| Crystal | Functional | R(Pt-C_LG) in the reactant, LG = leaving group [Å] | Σ(Wiberg-Mayer bond orders) to the leaving ligand | Relaxed force constant of the bond that breaks [N/m] | Atoms-in-molecules (AIM) charge on the leaving ligand in the reactant [e] | ΔE_elec for dissociation into unrelaxed fragments [kJ mol⁻¹] |
|---|---|---|---|---|---|---|
| the gas-phase reaction Pt(CO)3(SMe2) → Pt(CO)2(SMe2) + CO | PBE0-D3(BJ) | 1.925 | 0.77 | 243 | -0.14 | 178 |
| gas-phase reaction Pt(C5Me5)Me3 → Pt(C5Me5)Me2 + Me | PBE0-D3(BJ) | 2.057 | 0.69 | 247 | -0.15 | 294 |